- zirconium(IV) silicate (ZrSiO$_4$) [Cmmm]: LDA (remark: doubtful: it includes the strain energy of another functional's geometry) formation enthalpy -3.24 eV per atom [expt.: ZrSiO4 (zircon, I41/amd): formation enthalpy -2033.4 kJ/mol, or -3.5125 eV/atom]
- Al$_2$GaInN$_4$ [P$\bar{4}$2m], at 7.5 gigapascals: MACE-MPA-0+D3(BJ) (machine-learned potential) volume per atom 11.4 Å^3/atom
- Lu2InGaO6 [P-3m1]: SevenNet-l3i5 (machine-learned potential) lowest q = 0 optical phonon frequency ν$_{opt}$ (minus sign if imaginary) -90.48 cm-1
- Ag$_2$AlCo [P4/mmm]: PET-OMAD-S (machine-learned potential) volume per atom 14.2 Å^3/atom
- wurtzite SiGe [P63mc], +2.4% uniaxial strain along [11-20], other dimensions held: PBEsol (remark: doubtful: the gap is so narrow that the bands may be crossed or inverted) calculated energy gap 0.07 eV [expt.: Si0.5Ge0.5 (alloy, amorphous): optical gap 1.45 eV (film, hydrogenated a-Si,Ge:H, about 50 at.% Ge, glow discharge, Tauc plot)]
- CdO$_6$Se$_2$Tl$_2$ [R$\bar{3}$m]: r²SCAN volume per atom 17.1 Å^3/atom
- silver aluminum ditelluride (AgAlTe$_2$) [R3m]: PBE near-Fermi-level density of states (DOS, window half-width ≈ 0.2 eV) 0.161 states/eV per atom, average electron speed at the Fermi level 3.036 10⁵ m/s
- AuFeH$_6$K$_2$ [P4/mmm]: PBEsol volume per atom 11.6 Å^3/atom
- Ge$_2$SbTe$_5$V [P3m1], +1% strain along [11$\bar{2}$0], no Poisson relaxation: LDA calculated energy gap 0.00 eV
- AlN$_3$ScY [I4mm]: PBEsol (remark: doubtful: the gap is so narrow that the bands may be inverted) hole effective mass (harmonic mean over directions) 0.385 mₑ
- HfSe$_4$Ta [P2/m], -2.4% isotropic strain within the (100) plane: PBE near-Fermi-level density of states (DOS, window half-width ≈ 0.2 eV) 0.356 states/eV per atom
- GeO$_6$Si$_2$ [C2], -0.75% isotropic strain within the (001) plane: PBE maximum first-shell Si–neighbour separation r$_{max}$ 1.637 Å, out-of-plane strain ε$_⊥$ for the (001) orientation 0.276 %